DFT results

1. Rb3SeO4F (P-43m): B3PW91 calculated band gap Eg 6.33 eV
2. Pb2HgSn3Se6 (C2/m), -1% uniaxial strain along [010]: vdW-DF-cx calculated band gap Eg 0.23 eV
3. LiYSe2 (P4/mmm): evGW@r²SCAN calculated band gap Eg 1.78 eV
4. ZrWS3Te (P3m1): HSE06 calculated band gap Eg 0.00 eV